{"compound": "Cd4MnPd5", "space_group": "P4/mmm", "system": "no spin", "method": "PBEsol", "volume [Å³ per atom]": 15.6}